1. a-InGaZnO4 (cooling rate 270 K/ps), In atom (neighbours O at 2.14, 2.16, 2.25 and 2.27 Å; nearest metal Ga at 3.06 Å; 2.02 Å from the defect) with the most spin in its sphere at an O vacancy with one H 3.7 Å away (charge 0; as H on metal; the missing O was bonded to 2 In and 1 Ga; the metals nearest to the vacant site are In at 2.0 Å, Zn at 2.2 Å, Zn at 2.6 Å, Zn at 2.7 Å and Ga at 2.9 Å): r2SCAN (remark: a learned potential made the glass; it may ionize in a larger cell) l = 0 component of the spin population in the atom's PAW augmentation sphere 0.186 electrons, p-electron spin moment of the atom within its PAW sphere 0.067 electrons, d-orbital spin population in the atom's PAW sphere 0.001 electrons